Simulation summary

Within MACE-MPA-0 (machine-learned potential), Co1 Nb2 Si2 (C2/m) is found to have a shear modulus (Hill average) of 106.1 GPa, a Young's modulus (Hill average) of 276.2 GPa, a Poisson's ratio (Hill average) of 0.301, a longitudinal speed of sound in a polycrystal of 7.284 km/s, a transverse speed of sound in a polycrystal of 3.883 km/s and an elastic Debye temperature of 533.3 K.
Ag1 Te2 Y1 (P-42_1m) was studied in BEEF-vdW, where its shear modulus (Hill average) equals 19.60 GPa, its Young's modulus (Hill average) equals 50.45 GPa, its elastic constant C11 equals 57.98 GPa, its elastic constant C12 equals 27.69 GPa, its elastic constant C13 equals 32.12 GPa and its elastic constant C33 equals 54.73 GPa.
Within PET-MAD-S 1.6 (machine-learned potential), Ir1 Rh1 Sn1 (Pnma) is found to have a shear modulus (Hill average) of 54.31 GPa, a Young's modulus (Hill average) of 148.8 GPa, a highest zone-centre vibration of the computed cell of 218.5 cm⁻¹, an energy of mixing from Rh2Sn and Ir2Sn in the Pnma structure of -3.647 meV/atom, a Poisson's ratio (Hill average) of 0.370 and a longitudinal speed of sound in a polycrystal of 4.268 km/s.
Within PET-MAD-S 1.6 (machine-learned potential), Ga2Se3S2 (Cm) is found to have a shear modulus (Hill average) of 21.19 GPa, a Young's modulus (Hill average) of 48.44 GPa, a highest zone-centre vibration of the computed cell of 368.0 cm⁻¹, a Poisson's ratio (Hill average) of 0.143, a longitudinal speed of sound in a polycrystal of 3.420 km/s and a transverse speed of sound in a polycrystal of 2.208 km/s.
Within PET-MAD-S 1.6 (machine-learned potential), Ge1 Pt1 Te1 (Pca2_1) is found to have a shear modulus (Hill average) of 63.54 GPa, a Young's modulus (Hill average) of 160.3 GPa, a Poisson's ratio (Hill average) of 0.261, a longitudinal speed of sound in a polycrystal of 4.335 km/s, a transverse speed of sound in a polycrystal of 2.464 km/s and an elastic Debye temperature of 296.0 K.
Al4 Co5 Ti1 (P4/mmm) was studied in MACE-MPA-0 (machine-learned potential), where its shear modulus (Hill average) equals 94.80 GPa, its Young's modulus (Hill average) equals 241.7 GPa, its elastic constant C11 equals 259.6 GPa, its elastic constant C12 equals 133.5 GPa, its elastic constant C13 equals 137.7 GPa and its elastic constant C33 equals 271.7 GPa.
O10 Ta3 V1 (P1) was studied in CHGNet 0.3.0 (machine-learned potential), where its shear modulus (Hill average) equals 42.32 GPa, its Young's modulus (Hill average) equals 109.9 GPa, its highest zone-centre vibration of the computed cell equals 906.5 cm⁻¹, its energy of mixing from Ta2O5 and V2O5 in the C2/c structure equals 6.572 meV/atom, its Poisson's ratio (Hill average) equals 0.298 and its longitudinal speed of sound in a polycrystal equals 4.459 km/s.
Within MACE-MPA-0 (machine-learned potential), Fe1 Mn1 Ni4 Pd2 (Pm) is found to have a shear modulus (Hill average) of 80.63 GPa, a Young's modulus (Hill average) of 210.0 GPa and a Poisson's ratio (Hill average) of 0.302.